First-principles data

| Crystal | Space group | System | Functional | Result |
|---|---|---|---|---|
| LaSiO | R-3m | - | r²SCAN | conduction-band effective mass 0.33 m_0 |
| tetragonal La3AgN3 (lanthanum silver nitride) | P4/mmm, tetragonal | - | r²SCAN | density of states within about 0.2 eV of the Fermi energy 0.302 states/eV per atom; Hill shear modulus 60.84 GPa; modulus of elasticity (Hill average) 155.4 GPa; C11 189.9 GPa; C12 82.02 GPa; C13 66.60 GPa |
| orthorhombic La3S4 (lanthanum sulfide) | Cmmm, orthorhombic | - | LDA+SOC | density of states within about 0.2 eV of the Fermi energy 0.335 states/eV per atom |
| monoclinic Ag3Cd2BiO6 (silver cadmium bismuth oxide) | C2/m, monoclinic | - | MACE-MPA-0 (machine-learned potential) | B0 83 GPa |
| triclinic Al5GaN5As | P1, triclinic | biaxially strained by -1.2% in the (001) plane | PBEsol | conduction-band effective mass 0.24 m_0 |
| hexagonal intermetallic MoCo3 | P-6m2, hexagonal | - | OFR2 | density of states within about 0.2 eV of the Fermi energy 1.010 states/eV per atom; mean Fermi speed 3.181 10⁵ m/s; spin polarization around the Fermi energy -38.82 %; maximum local spin moment 1.684 μ_B |
| orthorhombic BeHg3SeTe3 | Amm2, orthorhombic | at 3 GPa | r²SCAN | median energy of optical transitions 3.517 eV |
| tetragonal MgAu4As2 (magnesium gold arsenide) | P4_2/mnm, tetragonal | fixed MgAu4P2 cell | PBEsol | density of states within about 0.4 eV of the Fermi energy 0.194 states/eV per atom |